DFT results

Cl on Al's site in Al3Y in P63/mmc was studied in PBEsol (remark: not checked against measurements), where its defect formation energy relative to the lowest-energy Cl site at the Al-rich limit where a native defect becomes spontaneous equals 0.02 eV.